| Compound | Space group | System | Method | Result |
|---|---|---|---|---|
| triclinic Ga4In4SSe7 | #1 | - | LC-ωPBE | computed largest spacing between adjacent energy levels near the Fermi level 5.906 eV; computed energy gap between occupied and unoccupied states 5.906 eV |
| hexagonal Mo3NiRu2 | #187 | (11-20) facet, 4.1 Å thick layer | HSE | work function φ 4.01 eV |
| orthorhombic GeMo2Nb4Si3 | #38 | - | GGA-PBEsol | computed band-gap energy 0.00 eV |
| tetragonal Ca5GaGe2 | #140 | - | r²SCAN | unit cell dimension a 7.754 Å; unit cell dimension c 14.96 Å |